Computed values

Task: estimate the DFT-r2SCAN result for LaMnFeCrN4 in Pmm2.
Answer: density 6.73 g/cm³, energy above competing phases 119 meV/atom, cohesive energy 5.06 eV/atom and states at Fermi level 0.31 per eV per atom